{"formula": "hexagonal Os (osmium)", "sg": "P6_3/mmc, #194", "case": "N trapped at a vacancy, N in 3-fold Os coordination", "xc": "r2SCAN", "d_min(N-Os) [Å]": 1.98, "d(N–V_Os) with the vacancy at the nearest ideal Os site [Å]": 1.02}